Calculated properties

formula	space group	case	functional	mean outward shift of the defect site's first shell of neighbours [Å]	largest shift of a host atom [Å]
Nb3 Se8 V1	P3m1, no. 156	neutral niobium vacancy (site 3 of 3), cell size N_atoms = 36	PBE+D3(BJ)	-0.071	0.102